Simulation summary

Cl-covered Co(0001) at a coverage of 1.6 Cl atoms/nm², starting from the clean surface, 0.63 nm² cell by r2SCAN+rVV10 (remark: from a provisional projection) -> mean Cl-Co ICOHP (added Cl bonded to 3 Co, in an hcp hollow) -1.55 eV, mean Cl-Co bond order ICOBI (added Cl bonded to 3 Co, in an hcp hollow) 0.23